Calculated properties

cubic titanium trialuminide by PBEsol+DMFT => largest lasting moment of a d shell in the paramagnet 0.175 μB, largest instantaneous moment of a d shell 1.654 μB
Co6Ti5Sc (Immm) by PBEsol+DMFT => largest lasting moment of a d shell in the paramagnet 0.443 μB, largest instantaneous moment of a d shell 1.623 μB, mass enhancement of the quasiparticles 1.649
PdRhY2 (P4/mmm), platinum atom occupying a palladium lattice site (PtPd), 1 in 8 by PBEsol+DMFT => largest lasting moment of a d shell in the paramagnet 0.081 μB, largest instantaneous moment of a d shell 1.183 μB
NbSeBr3 (P2/c), neutral native niobium interstitial (Nb_{i}), 40-atom cell by PBEsol+DMFT => largest lasting moment of a d shell in the paramagnet 1.099 μB, largest instantaneous moment of a d shell 1.850 μB
Al2CoTi (R-3m) by PBEsol+DMFT => largest lasting moment of a d shell in the paramagnet 0.547 μB, largest instantaneous moment of a d shell 1.667 μB, mass enhancement of the quasiparticles 1.560
Sc6FeSe2 (P-62m), (10-10) surface, 6.3 Å film by PBEsol+DMFT => largest lasting moment of a d shell in the paramagnet 0.164 μB, largest instantaneous moment of a d shell 1.764 μB, mass enhancement of the quasiparticles 1.033
Al3Fe2Mn (P2/m) by PBEsol+DMFT => largest lasting moment of a d shell in the paramagnet 2.420 μB, largest instantaneous moment of a d shell 2.811 μB
MoMn2Co (Fm-3m), neutral Mo vacancy, 32-atom cell by PBEsol+DMFT => largest lasting moment of a d shell in the paramagnet 2.387 μB, largest instantaneous moment of a d shell 2.933 μB